| crystal | space group | case | method | remark | formation energy [eV per atom] | experiment |
|---|---|---|---|---|---|---|
| Ag2Cu4Al | R3m, No. 160 | - | r2SCAN meta-GGA | - | 0.07 | - |
| Mn3AgAl4 | Pmmm, No. 47 | - | DFT (PBEsol) | - | -0.15 | - |
| NaTaF6 | P42/mcm | - | PET-MAD-S 1.6 (machine-learned potential) | - | -3.48 | - |
| Pb2Hg2SeTe3 | P-4m2, No. 115 | - | PET-OMAD-S (machine-learned potential) | - | -0.11 | - |
| Mg2Y3Sn | P-3m1, No. 164 | - | r²SCAN+rVV10 | doubtful: it includes the strain energy of another functional's geometry | -0.41 | - |
| CoRu2Au | P4/mmm, No. 123 | - | WC | doubtful: it includes the strain energy of another functional's geometry | 0.34 | - |
| ScZr3Cu4 | I4/mmm, No. 139 | I4/mmm-ordered, unlike-pair fraction 42% | PET-OMat-S (machine-learned potential) | - | -0.15 | - |
| CsRbO2 | C2 | C2 order with 62% unlike pairs | SevenNet-l3i5 (machine-learned potential) | - | -1.00 | - |
| CuTlTe2 | P-4m2, No. 115 | - | WC | - | 0.01 | CuTlTe2 (phase not stated): formation enthalpy -72.6 kJ/mol, or -0.188 eV/atom (298 K, EMF) |
| ScTiHfN | P-3m1, No. 164 | - | DFT-LDA | doubtful: it includes the strain energy of another functional's geometry | -1.10 | - |
| BaPdP | P6_3/mmc, No. 194 | - | AM05 | - | -0.95 | - |
| ordered Ag3Al0.5Ga1.5 | Cm, No. 8 | - | DFT (PBEsol) | - | -0.03 | - |
| TiPd2Cu4 | C2/m, No. 12 | - | PET-MAD-S 1.6 (machine-learned potential) | - | -0.27 | - |
| Ba2PtNi3 | R-3m, No. 166 | - | r²SCAN+rVV10 | - | -0.13 | - |
| LiLuTe2 | R-3m, No. 166 | - | rSCAN | doubtful: it includes the strain energy of another functional's geometry | -1.45 | - |
| TiVPtS6 | Cm, No. 8 | - | DFT-LDA | doubtful: it includes the strain energy of another functional's geometry | -0.94 | - |
| Zn2Si2AsP2Sb | P1, No. 1 | - | PET-MAD-S 1.6 (machine-learned potential) | - | -0.24 | - |
| Sn2GeTe3 | Immm, No. 71 | - | SOGGA | - | -0.22 | - |
| AuHg2GaSe3S | Cm, No. 8 | - | PET-OMat-S (machine-learned potential) | - | -0.26 | - |
| Ba4Bi2O | I4mm, No. 107 | - | mBEEF | - | -1.63 | - |
| AlB2-type CrB2 | - | - | r2SCAN meta-GGA | doubtful | -0.34 | formation enthalpy -30 kcal/mol (hexagonal) |
| Pt5NiAu4 | P4/mmm, No. 123 | - | MACE-MPA-0 (machine-learned potential) | - | 0.04 | - |
| Sr3Tl | P4/mmm, No. 123 | - | DFT (PBEsol) | - | -0.24 | - |
| Sc4AuCu2Ga | R-3m, No. 166 | - | DFT-LDA | doubtful: it includes the strain energy of another functional's geometry | -0.51 | - |
| Ti2Ir5Mn | Amm2, No. 38 | - | r2SCAN meta-GGA | - | -0.71 | - |
| Zn3Lu4Ga | P4/mmm, No. 123 | - | r2SCAN meta-GGA | - | -0.45 | - |
| Ba2CuGe2O7 | P-42_1m, No. 113 | - | DFT (PBEsol) | - | -2.07 | - |
| FeCo3Ge | Cmcm, No. 63 | - | DFT-LDA | doubtful: it includes the strain energy of another functional's geometry | -0.07 | - |
| Zr6CAs | R-3, No. 148 | - | HSE06 hybrid DFT | - | -0.47 | - |
| CaZn | Cmcm, No. 63 | - | SevenNet-l3i5 (machine-learned potential) | - | -0.25 | - |
| PbAuBiSe3 | P21/m | - | PET-OMat-S (machine-learned potential) | - | -0.31 | - |
| Mg3HgZnS5 | R3m | - | mBEEF | doubtful: it includes the strain energy of another functional's geometry | -1.18 | - |